Simulation summary

Crystal  Symmetry  Method  Remark  Formation energy [eV per atom]
TaNbC2  P-6m2  WC  doubtful: it includes the strain energy of another functional's geometry  -0.49
AuAl4  Ccce  PET-OMat-S (machine-learned potential)  -  -0.13